CoNiGeSi (space group Pmc21) by HSE06 -> volume 12.3 Å³ per atom